Crystal & System & Functional & Remark & Harmonic vibrational wavenumber ν̃ [cm⁻¹] \\
\hline
α-cristobalite SiO$_{2}$(101) slab bearing 4.9 single silanols (≡Si-OH) per square nanometer of surface & band of the Si-O stretch of OH bonded to Hf and Si (one mode per cell) at the reacting site after the step O-Hf(OMe)3* + H2O → O-Hf(OH)(OMe)2* + MeOH (earlier: Hf(OMe)4 monomer binds at O-H and loses OMe as MeOH), supercell cross-section 1.6 nm² & rev-vdW-DF2 & such values missed their lab check in r2SCAN+rVV10; the product may have lower forms & 823 \\